rVV10 predicts that a freestanding sheet of ReS₃TeW (P2₁/m, monoclinic) (2 layers) has a workfunction of 4.1 eV.
PBE gives the (110) surface of SrCa (P4/mmm) (11.5 Å film) a workfunction of 2.5 eV.
vdW-DF-cx gives ordered Hf₀.₅Zr₀.₅N(010) surface (C2/m, monoclinic) (7.9 Å film) a workfunction of 4.0 eV.
vdW-DF2 predicts that a (100)-oriented film of SeTi (about 10 Å thick) has a workfunction of 4.8 eV.
PBEsol gives ordered In₀.₂₅Al₀.₇₅As(100) surface (I4/mmm, tetragonal) (5.4 Å film) a workfunction of 4.9 eV.
PBEsol predicts that ordered Sn₀.₅Ge₀.₅Sb(110) surface (I4̄2d, tetragonal) (8.6 Å film) has a workfunction of 4.3 eV.
PBEsol predicts that MnP-type TeZr(001) surface (14.0 Å film) has a workfunction of 3.8 eV.
RPBE predicts that a (001)-oriented film of CZr (about 9 Å thick, with Nb for the outermost Zr) has a workfunction of 3.6 eV.
PBE predicts that MoSi₄Ti(001) surface (P2/c, monoclinic) (11.8 Å film) has a workfunction of 4.7 eV.
PBEsol gives Li₂Pt(112̄0) surface (P6/mmm, hexagonal) (12.5 Å film) a workfunction of 3.6 eV.
PBE+D3(BJ) predicts that a freestanding sheet of SeTaTe (R3m, rhombohedral) (1 layer) (remark: doubtful) has a workfunction of 5.1 eV.
r2SCAN predicts that CHf₂N(112̄0) surface (R3̄m, rhombohedral) (6.4 Å film) has a workfunction of 3.3 eV.
PBE+D3(BJ) predicts that a sheet of TaSSe (P21/m) (5 layers) has a workfunction of 4.9 eV.
LDA gives a (111)-oriented film of Mg₂Si (about 15 Å thick, with Pb for the outermost Mg) a workfunction of 3.4 eV.
PBE gives GeNiPdSi(010) surface (Pmn2₁, orthorhombic) (16.6 Å film) a workfunction of 4.6 eV.
PBEsol predicts that Fe₃NiP₂(100) surface (Pmn2₁, orthorhombic) (3.5 Å film) has a workfunction of 4.7 eV.
PBE gives the (100) surface of NbMo5 (P2/m) (5.5 Å film) a workfunction of 3.9 eV.
PBEsol gives a (001)-oriented film of Al₂CuMg (about 7 Å thick, with Tl for the outermost Al) a workfunction of 4.2 eV.
r2SCAN gives Co₃Mn(110) surface (Pmmm, orthorhombic) (8.1 Å film) a workfunction of 4.6 eV.
PBEsol gives HfMoN₂(112̄0) surface (P6̄m2, hexagonal) (7.4 Å film) a workfunction of 4.0 eV.
PBEsol gives HfN₂W(112̄0) surface (P6̄m2, hexagonal) (8.8 Å film) a workfunction of 4.3 eV.
revPBE predicts that Al₄NbTi(010) surface (Amm2, orthorhombic) (3.9 Å film) has a workfunction of 3.7 eV.
PBEsol predicts that a Sb atom occupying a Te lattice site (site 4 of 4) in a sheet of Ga₃SeTe₂ (25% Sb) (remark: doubtful) has a workfunction of 5.0 eV.
r2SCAN predicts that Ga(0001) surface (R3̄m, rhombohedral) (18.4 Å film) has a workfunction of 4.6 eV. Experiment gives Ga (Cmce) a work function of 4.16 eV (mean of literature values, surface cleanliness less certain).